Simulation summary

Calculations on hexagonal AlBiO3 (space group P6_3/mmc, hexagonal) with DFT-PBE yield a mass per unit volume of 7.163 g/cc, a mean nearest-neighbour distance of 1.981 Å, an a-axis length of 3.536 Å, a cell length c of 12.15 Å and an avg. NN distance at the Bi site (6 neighbors) of 2.373 Å. As measured, AlBiO3 (perovskite, R3c) has a density of 8.201 g/cm³ (from unit-cell volume).